Simulation summary

With DD-PBE0 on r²SCAN geometries, we obtain for an extra Pt atom in amorphous Si3N4 (charge -1, Fermi level at mid-gap, mean over cells' lowest sites) (remark: not checked against measurements; a learned potential made the glass; the guest binds to a flaw of the glass in some cells; charge or spin leaves the guest in some cells; the glass settled further in some cells) an incorporation energy relative to an isolated Pt atom of -2.88 eV.
Calculations on La incorporated on the Si sublattice in Ni3Si (nickel silicide) (Pm-3m) with optB86b-vdW on r²SCAN geometries (remark: not checked against measurements) yield a solution energy of La relative to bulk La and bulk Si of 2.91 eV.